Calculated properties

With r²SCAN, we obtain for an O atom (bonded to 1 In and 3 Zn; 3.22 Å from the defect) at interstitial H (charge -1; as H on metal; nearest metals Zn at 1.7 Å, Zn at 1.8 Å, In at 2.8 Å, Zn at 2.9 Å and Zn at 3.1 Å) in amorphous In-Zn oxide (In:Zn = 1:1) (remark: not checked against measurements; a learned potential made the glass; usually not the lowest form at this charge; without the cell's charged background, about 0.2 eV higher per unit of positive charge; with the core hole its sign may differ) an initial-state O 1s binding-energy shift (relative to its element's mean in the defect-free film) of 0.04 eV and an initial-state O 1s binding-energy shift (relative to the same atom without the defect) of -0.15 eV.
Calculations on the reaction Hf* + 4 F* + 2 HCOOH(g) → Hf vacancy + HfF2(HCOO)2(g) + 2 HF(g) at a top Hf atom (originally bonded to 6 F) on HfF4 in amorphous form (in-plane supercell area: 1.39 nm2) with HSE06-D3(BJ)//r2SCAN+rVV10 (remark: r2SCAN+rVV10 missed its lab check on which materials etch; one site of one small amorphous model) yield an overall reaction energy per atom removed of 3.06 eV.
Calculations on a vacancy of Si in zinc-blende SiGe in F-43m (an ordered alloy, net spin 3 μB at charge -1 and 2 μB at charge -2) with HSE06 (remark: the spin is unsure) yield a transition level above valence band (-1/-2) of 0.84 eV and a transition level below conduction band (-1/-2) of 0.25 eV.
With r2SCAN+rVV10, we obtain for a freestanding (001)-oriented antipolar Pbca ZrO2 thin film with a thickness of 8 cation layers (indexed with a = 10.1 Å, b = 5.3 Å, c = 5.1 Å, no adsorbates) (remark: this method missed its lab check) a change from the bulk in the spacing between cation layers 1 and 2 (counted from the surface, mean of both faces) of -1.5 %, a change from the bulk in the spacing between cation layers 2 and 3 (counted from the surface, mean of both faces) of 0.0 %, a change from the bulk in the spacing between cation layers 3 and 4 (counted from the surface, mean of both faces) of -0.1 % and a change from the bulk in the spacing between cation layers 4 and 5 (counted from the surface, mean of both faces) of -0.1 %.